Calculated properties

rev-vdW-DF2 run on Al(iPrNC(CH3)NiPr)(C2H5)2 on Al-terminated Ni2Al3(10-11), iPr-amd: N,N'-diisopropylacetamidinate (remark: this method missed its lab check on binding energies; some starts fell apart, so it may be short-lived) finished: harmonic Gibbs free energy of adsorption at 10 Pa and 200 °C = 0.04 eV, harmonic Gibbs free energy of adsorption at 10 Pa and 300 °C = 0.42 eV, harmonic Gibbs free energy of adsorption at 10 Pa and 400 °C = 0.80 eV
optB88-vdW//rev-vdW-DF2 run on AlCpCl2 adsorbed on Al/Cu-terminated θ-CuAl2(101) (remark: the same calculation in rev-vdW-DF2 missed its lab check on binding energies) finished: harmonic Gibbs free energy of adsorption at 10 Pa and 200 °C = -0.44 eV, harmonic Gibbs free energy of adsorption at 10 Pa and 300 °C = -0.18 eV, harmonic Gibbs free energy of adsorption at 10 Pa and 400 °C = 0.08 eV